DFT results

formula, symmetry, functional, result
AgLaAsO, P4/nmm, r²SCAN, worst-axis resistivity scaling figure of merit ρ0 × λ 58.6 ×10⁻¹⁶ Ω m²
In₂Ga₄Al intermetallic, Cmmm, r²SCAN, worst-axis resistivity scaling figure of merit ρ0 × λ 9.16 ×10⁻¹⁶ Ω m²
ZrTiCuAu intermetallic, P4mm, r²SCAN, worst-axis resistivity scaling figure of merit ρ0 × λ 16.7 ×10⁻¹⁶ Ω m²
Mn₂Si (manganese silicide), P6̄2m, r²SCAN, worst-axis resistivity scaling figure of merit ρ0 × λ 33.7 ×10⁻¹⁶ Ω m²; charge-current spin polarization Pj 29 %